Simulation summary

| formula | functional | remark | Δ‡H at 298 K (one step) [kJ/mol] |
|---|---|---|---|
| the gas-phase reaction Si(NHEt)(OMe)3 → Si(NH2)(OMe)3 + C2H4 | CCSD(T)//PBE0-D3(BJ) | not checked against measurements | 298.1 |